PW6B95-D3(BJ)//ωB97X-D3(BJ) gives the complex of PtClF5 with AlCl2F formed when PtF6 and AlCl3 exchange ligands in the gas phase (triplet) (remark: not checked against measurements; strong spin-orbit coupling is left out) an enthalpy at 298 K relative to the separated reactants of -288.2 kJ/mol.
transition-state theory on optB88-vdW//r²SCAN+rVV10 gives the reaction Ru(tmm)(CO)3 → C7H5O3Ru* + H* (by C-H scission; Ru(tmm)(CO)3 = tricarbonyl(trimethylenemethane)ruthenium) at a full inhibitor layer of trimethoxy(propyl)silane (bound by Si(nPr)(OMe)3 → SiC5H13O2* + CH2O* + ½ H2; 2.0 per nm²), less one molecule per cell, on bare W(110) (1.48 nm² cell, gas at 10 Pa) (remark: not checked against measurements; the reference layer relaxed to a lower form; with estimated vibrations) a Arrhenius activation energy of the reaction from the adsorbed state (250 °C) of 0.25 eV, a log10 of the rate constant of the reaction from the adsorbed state in s⁻¹ (250 °C) of 10.7, a log10 of the reverse rate constant in s⁻¹ (250 °C) of 5.7 and a log10 of the reaction probability per collision (250 °C) of 0.0.
HSE predicts that Pd_i in ferroelectric orthorhombic hafnia (remark: a lower state may be missing; this method missed its lab check on levels) has a zero phonon line (electron capture at charge +1) of 3.14 eV, a relaxation energy (electron capture at charge +1) of 1.41 eV, a mean phonon energy (electron capture at charge +1) of 60 meV, a classical barrier to nonradiative capture (electron capture at charge +1) of 0.53 eV, an emission peak if radiative (electron capture at charge +1) of 1.73 eV and an emission width at 300 K (electron capture at charge +1) of 0.76 eV.
PBEsol on HSE06 geometries gives the H_i–B_Si pair in α-quartz silica in P3_221 (charge -1, spin 1/2, about C1 symmetry, nucleus: O with 1 B at 1.47 Å and 1 Si at 1.58 Å, 2.35 Å from the atom with the most spin) (remark: this charge is never the stable one) an isotropic ¹⁷O hyperfine coupling a of -4.65 MHz, an axial ¹⁷O hyperfine coupling b (A∥ = a + 2b) of -6.80 MHz, a quadrupole coupling eQVzz/h of ¹⁷O of -5.94 MHz and a net spin on the atom (in its Voronoi cell) of 0.037 electrons.
ωB97M-V//ωB97X-D3(BJ) gives the gas-phase reaction HfCpCl3 + cyclo[OSiH2OSiH2] → Hf(OSiH2OSiH2Cl)CpCl2 (second reactant: a molecular model of a siloxane ring of two Si; surface modeled: silica) (remark: not checked against measurements) a reaction enthalpy at 298 K of -129.9 kJ/mol, a Gibbs energy of reaction at 100 °C and 1 bar of -69.9 kJ/mol, a Gibbs energy of reaction at 200 °C and 1 bar of -52.1 kJ/mol, a Gibbs energy of reaction at 300 °C and 1 bar of -34.1 kJ/mol and a Gibbs energy of reaction at 400 °C and 1 bar of -16.1 kJ/mol.
LAK on r²SCAN geometries gives an O atom (bonded to 4 In; 2.93 Å from the defect) at an O vacancy holding two H (charge 0; as two H on metals; the missing O was bonded to 3 In; nearest metals In at 2.0 Å, In at 2.4 Å, In at 2.5 Å, In at 2.6 Å and In at 3.1 Å) in amorphous In-Ga-Zn oxide (In:Ga:Zn = 5:1:6) (remark: such values missed their lab check; a learned potential made the glass; includes a lasting rearrangement of the glass; the sign means little, as η is near 1) a quadrupole coupling C_Q of ¹⁷O of 1.68 MHz.
rev-vdW-DF2//r²SCAN+rVV10 gives SiMe3Cl adsorbed on bare β-Si3N4(0001) (coverage 0.67 per nm², intact) (remark: not checked against measurements; the surface is metastable, as it has a lower form; at best metastable, as a reacted form is lower in r2SCAN+rVV10) an adsorption energy (negative if bound) of -1.11 eV.
rev-vdW-DF2 gives the elementary step AlClF2* → AlClF* + F* at the Al/Ni-terminated (110) surface of NiAl (remark: this method puts whole depositions too far uphill) a reaction energy (each species adsorbed separately) of 0.68 eV.
scalar-relativistic ωB97M-V predicts that the isolated neutral Cd–Ba diatomic system (lowest electronic state found, spin-unrestricted) (remark: unlike r2SCAN's) has a net number of unpaired spins (0.6 Å apart) of 2, a net number of unpaired spins (3 Å apart) of 0.00 and a net number of unpaired spins (3.25 Å apart) of 0.00.
r²SCAN-D4//ωB97X-D3(BJ) predicts that the gas-phase dissociative electron attachment e⁻ + SiCl(NMe2) → Si(NMe2)⁻ + Cl (remark: not checked against measurements; a ground state's spin is unsure) has a thermochemical threshold energy at 0 K of 4.17 eV.
ωB97X-D3(BJ) predicts that the gas-phase reaction SiCl3(CH2CH2CH3) + Si(OH)(NH2)3 → Si(NH2)3(OSiCl2(CH2CH2CH3)) + HCl (second reactant: a molecular model of a silanol on nitride; surface modeled: silicon nitride) has a reaction entropy at 298 K and 1 bar of -38.9 J/(mol K) and a zero-point contribution to the reaction enthalpy of -9.1 kJ/mol.
transition-state theory on rev-vdW-DF2//r²SCAN+rVV10 predicts that the reaction O-H* + HfCl4 → O-HfCl3* + HCl at a full inhibitor layer of bis(dimethylamino)dimethylsilane (bound by SiMe2(NMe2)2 + H* → SiC4H12N* + C2H7N; 1.8 per nm²), less one molecule per cell, on OH-terminated amorphous Al2O3 (7.2 OH nm⁻²) (1.11 nm² cell, gas at 10 Pa) (remark: not checked against measurements; one patch of a glass that a learned potential made; the slab has a lower form; with estimated vibrations) has a log10 of the net rate per site in s⁻¹, ignoring competing reactions (150 °C) of 2.0, a log10 of the net rate per site in s⁻¹, ignoring competing reactions (250 °C) of 3.8 and a log10 of the net rate per site in s⁻¹, ignoring competing reactions (350 °C) of 4.1.